First-principles data

crystal  case  functional  remark  result
(100) LiF  ligand transfer F* + SiHCl3 → Cl* + SiHFCl2, which hands Cl to a top Li atom (originally bonded to 5 F), periodic surface cell, 1.18 nm² in area  HSE06-D3(BJ)//r²SCAN+rVV10  not checked against measurements  adsorption energy before reaction (negative if bound) -0.60 eV; reaction energy (from the separated reactants to the separated products) -0.32 eV; reaction energy (from the separated reactants to the adsorbed products, before desorption) -0.90 eV; desorption energy of the gaseous product 0.58 eV
transition state of the first step of aqueous silicon–nitrogen bond cleavage by OH⁻ in the silicon nitride model compound Si(OH)3–NHSiH3  4 further explicit waters, etchant at 1 mol/L, associative path; at this point: Si-O forms and H transfer  B3LYP-D4/C-PCM  -  Si-N distance (bond to the leaving group) 1.729 Å; magnitude of the imaginary frequency 158 cm-1; Si-O distance (forming bond) 2.457 Å; angle between the forming bond and the bond to the leaving group 81 degrees
bilayer of GaSe-type GaInSe2 (Se-In-Ga-Se from the bottom) on ZrSe2 sliding from AbC AbbA to AbC BccB stacking  stacking sequence read from the bottom up, capital letters denote anions, lattice-matched by strain  optB86b-vdW  not checked against measurements; sensitive to the choice of valence shells  interlayer binding energy (in AbC AbbA stacking) 20.95 meV/Å²; sliding barrier (out of AbC AbbA stacking) 23.82 meV per unit cell; sliding barrier per area (out of AbC AbbA stacking) 1.879 meV/Å²; sliding barrier (out of AbC BccB stacking) 7.12 meV per unit cell; peak interlayer shear stress (out of AbC AbbA stacking) 373 MPa
an O vacancy near the interface of amorphous HfO2 on monolayer WSe2  6.3 Å into the amorphous HfO2 from interface 1, at a site bonded to 3 Hf  TASK  one site in one model; a nearby site is lower; a lower state of another sort isn't counted; includes a wider rearrangement of the stack; not converged with the cell's size; a lower structure may be missing; the same calculation in HSE06 missed its lab check  effective correlation energy U (charge +1) -0.21 eV